First-principles data

At the transition-state theory on HSE06-D3(BJ)//r2SCAN+rVV10 level, the reaction C6H4N3* + H* → benzotriazole at a full inhibitor layer of benzotriazole (bound by benzotriazole + NH2* → C6H4N3* + NH3; 3.4 per nm²) on amorphous Si3N4 with 4.3 NH2 and 4.3 NH per nm² (1.16 nm² cell) (remark: r2SCAN+rVV10 missed its lab check on layers' densities and losses; its edge-sharing tetrahedra may be unusually reactive; one patch of a glass that a learned potential made; the slab has a lower form) shows an Ea,des of the gaseous product at 250 °C (Arrhenius) of 0.40 eV and a log10(k_des/s⁻¹) of the gaseous product at 250 °C of 12.2.
According to transition-state theory on r2SCAN+rVV10, the reaction [C4H9O3P]H* + Mo(NtBu)2(NMe2)2 → [C4H9O3P]Mo(NtBu)2(NMe2)* + HNMe2 (Mo(NtBu)2(NMe2)2 = bis(tert-butylimido)bis(dimethylamido)molybdenum) at a full inhibitor layer of butylphosphonic acid (bound by BuPO3H2 + OH* → PC4H10O3* + H2O; 3.4 per nm²), less one molecule per cell, on amorphous SiO₂ with 4.1 OH/nm² (1.45 nm² cell, gas at 10 Pa) (remark: not checked against measurements; a chelated product may be lower; one patch of a glass that a learned potential made; the slab has a lower form; with estimated vibrations) has an Ea,des of the gaseous product at 250 °C (Arrhenius) of 1.20 eV, a log10 of the frequency factor for desorption of the gaseous product in s⁻¹ at 250 °C of 19.6 and a log10(k_des/s⁻¹) of the gaseous product at 250 °C of 8.0.
At the transition-state theory on r2SCAN+rVV10 level, the reaction [C6H5S]* + MoO2Cl2 → Cl* + [C6H5S]MoO2Cl at a full inhibitor layer of benzenethiol (bound by PhSH + OH* → C6H5S* + H2O; 2.7 per nm²), less one molecule per cell, on amorphous Al₂O₃ with 7.2 OH/nm² (1.11 nm² cell, gas at 10 Pa) (remark: not checked against measurements; one patch of a glass that a learned potential made; the slab has a lower form; with estimated vibrations) shows an Ea,des of the gaseous product at 400 °C (Arrhenius) of 0.69 eV, a log10 of the frequency factor for desorption of the gaseous product in s⁻¹ at 400 °C of 18.3 and a log10(k_des/s⁻¹) of the gaseous product at 400 °C of 13.1.
At the transition-state theory on ωB97M-V//r2SCAN+rVV10 level, the reaction CH3S* + H* → MeSH at a full inhibitor layer of methanethiol (bound by MeSH + OH* → CH3S* + H2O; 3.3 per nm²) on amorphous HfO₂ with 6.7 OH/nm² (1.19 nm² cell) (remark: r2SCAN+rVV10 missed its lab check on layers' densities and losses; one patch of a glass that a learned potential made; with estimated vibrations) shows an Ea,des of the gaseous product at 250 °C (Arrhenius) of 1.29 eV and a log10(k_des/s⁻¹) of the gaseous product at 250 °C of 4.6.
At the transition-state theory on rev-vdW-DF2//r2SCAN+rVV10 level, the reaction O-H* + MoCl5 → O-MoCl4* + HCl on Cu2O(100) with 5.6 bridging OH per nm² (a model of copper's native oxide) (1.43 nm² cell, gas at 10 Pa) (remark: not checked against measurements) shows an Ea,des of the gaseous product at 250 °C (Arrhenius) of 0.30 eV and a log10(k_des/s⁻¹) of the gaseous product at 250 °C of 12.8.